{"formula": "LaZnSrBaTe₄", "sg": "P2/m", "xc": "PBEsol", "formation energy [eV atom⁻¹]": -1.23}
{"formula": "SnLiNaTeO₆", "sg": "R3", "xc": "WC", "remark": "doubtful: it includes the strain energy of another functional's geometry", "formation energy [eV atom⁻¹]": -1.62}
{"formula": "TiMoCo3Ga3", "sg": "P-4m2", "xc": "PBEsol", "formation energy [eV atom⁻¹]": -0.22}
{"formula": "LaScSe₃", "sg": "P2₁/m", "xc": "r²SCAN", "formation energy [eV atom⁻¹]": -2.08}
{"formula": "Cd6ZnS2Se5", "sg": "R3m", "xc": "PET-OMat-S (machine-learned potential)", "formation energy [eV atom⁻¹]": -0.63}
{"formula": "ZnCdGe2As4", "sg": "P1", "xc": "PBEsol", "formation energy [eV atom⁻¹]": -0.08}
{"formula": "In₃MgFe", "sg": "Pm3̄m", "xc": "PET-OMat-S (machine-learned potential)", "remark": "not the ground state", "formation energy [eV atom⁻¹]": 0.21}
{"formula": "B₅PN₂Sb₂", "sg": "Imm2", "xc": "HSE06", "remark": "doubtful: it includes the strain energy of another functional's geometry", "formation energy [eV atom⁻¹]": 0.47}